InSb$_2$Te (space group #2) by rVV10 (remark: doubtful: it includes the strain energy of another functional's geometry) => E$_f$ -0.04 eV atom⁻¹
Al$_2$CaTe$_4$ (space group #97) by DFT-r2SCAN => m$_e$* 0.30 mₑ